DFT results

| Formula | Symmetry | System | Theory | Remark | ω_max(Γ) [1/cm] |
|---|---|---|---|---|---|
| ordered Ga₀.₅Al₀.₅P | #160 | +3.6% isotropic strain within the (0001) plane | PBEsol | without LO-TO splitting | 418 |
| YLuO3 | P3m1 | - | PBEsol | without LO-TO splitting | 524 |
| Sb2Se2Te | R-3m | +2% biaxial strain in the (0001) plane, other dimensions held | LDA | without LO-TO splitting | 182 |
| ordered Cd₀.₅Zn₀.₅Te | #115 | +1.2% isotropic strain within the (110) plane | r2SCAN | without LO-TO splitting | 167 |
| TaWC2 | P4/mmm | +1.5% biaxial strain in the (001) plane | PET-OMAD-S (machine-learned potential) | without LO-TO splitting | 639 |
| γ-TiCu | #129 | - | EAM (force field) | without LO-TO splitting | 267 |
| TaW₂N₃ | #38 | - | MACE-MPA-0 (machine-learned potential) | without LO-TO splitting | 520 |
| ordered Ga₀.₄Al₀.₆As | #160 | - | PET-MAD-S 1.6 (machine-learned potential) | without LO-TO splitting | 387 |